First-principles data

| Crystal | Symmetry | Case | Theory | Result |
|---|---|---|---|---|
| monoclinic TaRh | P2/m | - | PET-MAD-S 1.6 (machine-learned potential) | mean atomic volume 15.6 A^3/atom |
| tetragonal MoCu | P4/mmm | Nb_Mo defect, 1 out of 16 | mBEEF | electronic density of states near the Fermi level (within about 0.4 eV) 0.685 states/eV per atom |
| tetragonal K3Zn2F7 | I4/mmm | Sr_K defect (12-fold site), 1 out of 6 | HSE06 | theoretical maximum bandgap in the neighbourhood of the Fermi energy 6.095 eV; theoretical gap between the highest occupied and lowest unoccupied levels 0.000 eV |
| tetragonal Ba4SrZn5 | P4/mmm | (101) surface plane, film thickness 11.6 Å | LDA | work function Φ 1.78 eV |
| trigonal Ti3TaGa2N2 | P3m1 | - | optB88-vdW | electronic density of states near the Fermi level (within about 0.4 eV) 0.461 states/eV per atom |
| Pb2SSe | I41/amd | (001) surface, 9.0 Å film | r2SCAN | electron affinity 3.54 eV |
| tetragonal RhAl8 | I4/mmm | (100) surface plane, film thickness 12.6 Å | r2SCAN+SOC | electronic density of states near the Fermi level (within about 0.2 eV) 0.426 states/eV per atom |
| monoclinic NbW3Mo6 | P21/m | (010) surface plane, film thickness 4.4 Å | HSE06 | work function Φ 4.51 eV |